First-principles data

| formula | system | functional | remark | quadrupole coupling C_Q of ¹⁷O [MHz] | field-gradient asymmetry η |
|---|---|---|---|---|---|
| a-InGaZnO4 (low density, 5.24 g/cc) | O atom (bonded to 2 In and 2 Zn; 3.34 Å from the defect) at interstitial H (charge -1; as a hydroxyl; nearest metals Ga at 2.4 Å, Zn at 2.8 Å, In at 2.9 Å, Ga at 3.0 Å and Ga at 3.2 Å) | DFT (r2SCAN) | such values missed their lab check; a learned potential made the glass; it may ionize in a larger cell; metals trap two of the electrons, and in HSE06 such forms are almost never as stable as charge +1; includes a lasting rearrangement of the glass | 2.58 | 0.62 |